At the r2SCAN+SOC level, Bi2Sn3Sb6 (R3m) shows an average DOS within approximately ±0.4 eV of the Fermi level of 0.355 states/eV per atom.

At the DFT (PBEsol) level, PtGe (Imm2) (in the SnGe lattice) shows an average DOS within approximately ±0.4 eV of the Fermi level of 0.532 states/eV per atom and a max. Γ phonon freq. (computed cell) of 223.7 1/cm.

According to WC, Sr4NiPtCu2P4 (Imm2) ((001) plane strained biaxially by +2%) (remark: doubtful) has an average DOS within approximately ±0.4 eV of the Fermi level of 0.339 states/eV per atom.

According to DFT (PBEsol), ordered W1.5Mo1.5AlC2 (P3m1) has an average DOS within approximately ±0.4 eV of the Fermi level of 0.724 states/eV per atom, a modulus of rigidity (Hill average) of 108.2 GPa, a Young's modulus E in the Hill approximation of 282.3 GPa, a single-crystal elastic constant C11 of 367.2 GPa, a single-crystal elastic constant C12 of 159.7 GPa and a single-crystal elastic constant C13 of 184.2 GPa.

According to r2SCAN meta-GGA, ordered LaW2Si0.5Ge1.5C (I4mm) has an average DOS within approximately ±0.4 eV of the Fermi level of 0.404 states/eV per atom.

At the PBEsol+D3(BJ) level, Si2CGe (P3m1) shows an average DOS within approximately ±0.4 eV of the Fermi level of 0.177 states/eV per atom.

According to optB86b-vdW, TiTa3V2N6 (R32) (in the TiTa3Nb2N6 lattice) has an average DOS within approximately ±0.4 eV of the Fermi level of 0.394 states/eV per atom.

At the DFT-LDA level, B2 YAl shows an average DOS within approximately ±0.4 eV of the Fermi level of 0.408 states/eV per atom.

At the r2SCAN meta-GGA level, Pb3Sn2HgTe6 (C2/m) shows an average DOS within approximately ±0.4 eV of the Fermi level of 0.246 states/eV per atom.

At the HSE06 hybrid DFT level, Ti3GaN2 (P6_3/mmc) shows an average DOS within approximately ±0.4 eV of the Fermi level of 0.383 states/eV per atom.

According to DFT (PBEsol), Ti2Ag5Au (Cmmm) has an average DOS within approximately ±0.4 eV of the Fermi level of 0.852 states/eV per atom, a spin polarization ratio near the Fermi energy of 12.20 %, a modulus of rigidity (Hill average) of 48.11 GPa, a Young's modulus E in the Hill approximation of 129.4 GPa, a max. Γ phonon freq. (computed cell) of 220.8 1/cm and a highest spin moment of any atom of 0.476 Bohr magnetons.

At the WC level, NbMo2W (P4/mmm) shows an average DOS within approximately ±0.4 eV of the Fermi level of 0.500 states/eV per atom and a max. Γ phonon freq. (computed cell) of 279.7 1/cm.

At the DFT-LDA level, ordered YCoSi0.25Ge0.75 (I4mm) shows an average DOS within approximately ±0.4 eV of the Fermi level of 0.922 states/eV per atom.

According to r2SCAN meta-GGA, La6BiPSe4 (C2/m) has an average DOS within approximately ±0.4 eV of the Fermi level of 0.487 states/eV per atom.

At the MS0 level, NaCl-type ZrP shows an average DOS within approximately ±0.4 eV of the Fermi level of 0.446 states/eV per atom.

According to v2-sregTM, La6Sb2BiAs3 (C2) has an average DOS within approximately ±0.4 eV of the Fermi level of 0.168 states/eV per atom.

According to HSE06 hybrid DFT, Ca2NiPd (Immm) has an average DOS within approximately ±0.4 eV of the Fermi level of 0.340 states/eV per atom.

According to r2SCAN+SOC, Ca2N2S (C2/c) has an average DOS within approximately ±0.4 eV of the Fermi level of 0.501 states/eV per atom.

At the PBEsol+SOC level, Mn5Fe3 (R32) shows an average DOS within approximately ±0.4 eV of the Fermi level of 1.639 states/eV per atom, a highest spin moment of any atom of 2.287 Bohr magnetons and a magnitude of the largest atomic orbital magnetic moment of 0.061 Bohr magnetons.

According to HSE06 hybrid DFT, V3CrW2 (Amm2) has an average DOS within approximately ±0.4 eV of the Fermi level of 0.734 states/eV per atom, a max. Γ phonon freq. (computed cell) of 324.9 1/cm and an excess enthalpy over a mechanical mixture of I4/mmm V2W and I4/mmm Cr2W of -31.79 meV atom⁻¹.

At the DFT-LDA level, InAl3B2As6 (P3m1) (on the lattice of InAl3B2P6) shows an average DOS within approximately ±0.4 eV of the Fermi level of 0.080 states/eV per atom.

According to optB86b-vdW, ZrSSe (Pmn2_1) (in the TiSSe lattice) has an average DOS within approximately ±0.4 eV of the Fermi level of 0.179 states/eV per atom.

According to WC, PtPd2Cd (Cmmm) has an average DOS within approximately ±0.4 eV of the Fermi level of 0.848 states/eV per atom.

At the HSE06 hybrid DFT level, rock-salt ScS shows an average DOS within approximately ±0.4 eV of the Fermi level of 0.395 states/eV per atom.

At the HSE06 hybrid DFT level, Nb4Co5Ir3 (P2/m) shows an average DOS within approximately ±0.4 eV of the Fermi level of 0.585 states/eV per atom, a spin polarization ratio near the Fermi energy of -3.05 % and a highest spin moment of any atom of 2.147 Bohr magnetons.

According to DFT-LDA, Sr3YSi4 (Cm) has an average DOS within approximately ±0.4 eV of the Fermi level of 0.541 states/eV per atom and an excess enthalpy over a mechanical mixture of Cmcm YSi and Cmcm SrSi of 68.28 meV atom⁻¹.

According to HSEsol, Hf2ZrIr6Pt3 (C2/m) ((001) plane strained biaxially by +1.5%) has an average DOS within approximately ±0.4 eV of the Fermi level of 0.328 states/eV per atom, a strain energy of 13.92 meV atom⁻¹ and a half-trace of the in-plane stress tensor (compression negative) of 9.460 GPa.

According to HSE06 hybrid DFT, ScZrCoZn (P4mm) has an average DOS within approximately ±0.4 eV of the Fermi level of 0.487 states/eV per atom, a spin polarization ratio near the Fermi energy of 6.54 % and a highest spin moment of any atom of 1.783 Bohr magnetons.

At the HSE06 hybrid DFT level, Hf3MoSe5Te3 (P3m1) shows an average DOS within approximately ±0.4 eV of the Fermi level of 0.245 states/eV per atom.

According to r2SCAN meta-GGA, Mg3Zn3GeSe8 (C2/m) has an average DOS within approximately ±0.4 eV of the Fermi level of 0.228 states/eV per atom.

At the vdW-DF level, TiIr (Cmmm) shows an average DOS within approximately ±0.4 eV of the Fermi level of 0.837 states/eV per atom.

According to optPBE-vdW, Y6P3TeS2 (C2/m) has an average DOS within approximately ±0.4 eV of the Fermi level of 0.349 states/eV per atom.